LDA (VWN) predicts that BaSrNH in Cm, no. 8 (remark: doubtful: it includes the strain energy of another functional's geometry) has an energy of mixing from Ba2NH and Sr2NH in the P-3m1 structure of 4.253 meV/atom.